DFT results

At the r2SCAN level, MnO (Cmc2₁, no. 36) ((001) in-plane biaxial strain of -2%) shows a magnetization M of 0.00 μB/atom. According to r2SCAN, Heusler TaCo₂Al ((001) in-plane biaxial strain of -2.25%) has a magnetization M of 0.50 μB/atom. When unstrained TaCo2Al (L2_1, Fm-3m) is measured, the saturation moment per atom is 0.375 μB. At the optB86b-vdW level, Li₃CrMo₂O₆ (C2/m, no. 12) (remark: not the ground state) shows a magnetization M of 0.15 μB/atom. According to PBEsol, CrHfAs₂ (P3̄m1, no. 164) ((0001) in-plane biaxial strain of -1%) has a magnetization M of 0.00 μB/atom. According to rSCAN, full-Heusler FeCo₂Ga ([111] axis strained uniaxially by -1.5%) has a magnetization M of 1.28 μB/atom. In the lab, unstrained FeCo2Ga (Fm-3m) shows a saturation moment per atom of 1.29 μB. According to PBEsol+SOC, Ta₃Cr (Pm3̄n, no. 223) has a magnetization M of 0.34 μB/atom. At the HISS level, MnIrCoPb (F4̄3m, no. 216) (P = 12 GPa) shows a magnetization M of 1.41 μB/atom. At the r2SCAN level, VMg₃Se₄ (P4̄3m, no. 215) shows a magnetization M of 0.38 μB/atom.